DFT results

InTaSe4 [P2/c], +1% uniaxial strain along [100] by GGA-PBEsol -> volume 24.2 Å³/atom
Cd₄SSeTe₂ [P3m1, #156] by OFR2 -> volume 30.3 Å³/atom